Calculated properties

rev-vdW-DF2 predicts that the reaction SiH3CH3* → CH3* + SiH3* on Co/Si-terminated CoSi(100) precovered with 20.5 Co per nm² (1.17 nm² cell) (remark: not checked against measurements; a pose with a barely broken bond is lower; an adsorbed state may be short-lived; it may split as it lands) has a reaction energy (each species adsorbed separately) of -0.47 eV.

rev-vdW-DF2//r²SCAN+rVV10 predicts that the ligand transfer O* + SiF4 → O-SiF3* + F*, which hands F to a top Y atom (originally bonded to 5 O) on bare bixbyite Y2O3(111) (1.94 nm² cell) (remark: not checked against measurements; the ligand ends on another atom) has a reaction energy (from the separated reactants to the product) of -2.60 eV.

optB88-vdW//rev-vdW-DF2 gives PtO(CH2CHCH2)(ads) → Pt(CH2CHCH2)(ads) + O(ads) on the Pt(111) surface (remark: this method puts whole depositions too far uphill) a reaction energy (each species adsorbed separately) of -0.51 eV.

rev-vdW-DF2 predicts that the reaction AlCl2F* → AlClF* + Cl* on Al-terminated NiAl(100) (remark: this method puts whole depositions too far uphill) has a reaction energy (each species adsorbed separately) of -0.02 eV.

HSE06-D3(BJ)//r²SCAN+rVV10 gives the etch step *GaF + HCl(g) → *GaF-Cl + H (on 1 N), where Cl is shared with Ga (HCl splitting its H-Cl bond) on GaN(0001):F (3 F per 4 top Ga) (at a site where one Ga atom starts bonded to F at 1.77, N at 1.95, N at 1.97, N at 1.97 Å, 1.05 nm² cell) (remark: not checked against measurements; other bonds change too; the polar slab has an unscreened field) a reaction energy (from the separated reactants to the product) of -0.81 eV.

HSE06-D3(BJ)//r²SCAN+rVV10 predicts that the reaction SnH3* → SnH2* + H* (decomposition of an adsorbed fragment; the group's H moves to a surface Si atom that is three or more bonds from its site, and its Sn atom bonds to a surface Si atom that is two bonds from its site) at the two atoms of one dimer (Si-SnH3 and Si-H) on otherwise clean silicon (001)-(2×1) surface (2.36 nm² cell) (remark: not checked against measurements) has a reaction energy (to the product, at the best site found) of -1.36 eV.

RPBE//r²SCAN+rVV10 gives the reaction N-H* + Al2Me6 → N-Al2Me5* + CH4 (first ligand exchange) on β-phase Si3N4(0001) at coverages of 6.0 NH2 nm⁻² and 6.0 NH nm⁻² (1.50 nm² cell) (remark: not checked against measurements) a reaction energy (from the separated reactants to the separated products) of -0.17 eV, a reaction energy (from the separated reactants to the separated products, at the best site found) of -0.94 eV, a reaction energy (from the separated reactants to the adsorbed products, before desorption) of -0.09 eV and a desorption energy of the gaseous product of -0.08 eV.

RPBE//rev-vdW-DF2 gives decomposition of adsorbed CHCCH to adsorbed CHC and adsorbed CH on Hf/N-terminated HfN(100) (remark: not checked against measurements) a reaction energy (each species adsorbed separately) of 1.54 eV.

optB88-vdW//rev-vdW-DF2 predicts that the forward step dmap* + HCOOH* → Hdmap* + HCOO* on copper(111) (Hdmap: 1-dimethylamino-2-propanol, dmap: 1-dimethylamino-2-propoxide) (remark: not checked against measurements) has a reaction energy (each species adsorbed separately) of -0.11 eV.

rev-vdW-DF2//r²SCAN+rVV10 gives the reaction O-H* + O-GaEt2* → (O)2GaEt* + C2H6 (later ligand exchange; following O-H* + GaEt3 → O-GaEt2* + C2H6; the grafted Ga is bonded to one O and one OH of the surface) on rutile SnO2(110), hydroxylated with 4.7 terminal OH/nm² and 4.7 bridging OH/nm² (1.29 nm² cell) (remark: not checked against measurements; other bonds change too; sensitive to the slab's thickness) a reaction energy (to the separated products) of 0.49 eV, a reaction energy (to the adsorbed products, before desorption) of 0.48 eV and a desorption energy of the gaseous product of 0.01 eV.

RPBE//r²SCAN+rVV10 predicts that the ligand transfer F* + CH3COOH → CH3COO* + HF, which hands CH3COO to a top Zr atom (originally bonded to 6 F) on β-ZrF4(100) (1.54 nm² cell) (remark: not checked against measurements; the product has a lower form) has a reaction energy (from the separated reactants to the separated products) of 1.23 eV and a desorption energy of the gaseous product of 0.34 eV.

rev-vdW-DF2 predicts that CHCCHCHCHCC(ads) → CCCHCHCHCC(ads) + H(ads) on the Rh(100) surface (remark: not checked against measurements) has a reaction energy (each species adsorbed separately) of 0.28 eV.

RPBE//rev-vdW-DF2 predicts that CH2CCH* dissociation to CHCCH* + H* on the TiN(100) surface exposing both N and Ti (remark: not checked against measurements) has a reaction energy (each species adsorbed separately) of 1.33 eV.

r²SCAN+rVV10 predicts that the reaction Si-O + HCl → Si-Cl + H-O of one molecule with one Si-O bond in amorphous Zn2SiO4 network (at one 1.63 Å bond picked for a low transition state, with the attacked Si bonded to 4 O, and the leaving O to 1 Si and 2 Zn at angles of 98° and 110° to the bond) (remark: this method missed its lab check on reaction energies; a learned potential made the glass; other bonds change too; the search is unsure in glasses with a metal; the molecule splits at another bond first) has a reaction energy (from the free gas and the empty glass, negative if favourable) of 1.39 eV.

r²SCAN+rVV10 predicts that the reaction Ga(CH3)3(g) → Ga(CH3)2* + CH3* (dissociative adsorption; Ga(CH3)2 goes to the As atom and CH3 to the Ga atom) at two top atoms that face each other across a trough (bare Ga and bare As) on clean GaAs(110) (1.35 nm² cell) (remark: not checked against measurements) has a reaction energy (from the separated reactants to the product) of -1.14 eV.

RPBE//r²SCAN+rVV10 gives the reaction Cl* + H* → HCl(g) (recombinative desorption) at two top atoms that face each other across a trough (In-Cl and Sb-H) on otherwise bare InSb(110) (1.80 nm² cell) (remark: not checked against measurements) a reaction energy (to the separated products) of 0.34 eV, a reaction energy (to the adsorbed products, before desorption) of 0.28 eV and a desorption energy of the gaseous product of 0.05 eV.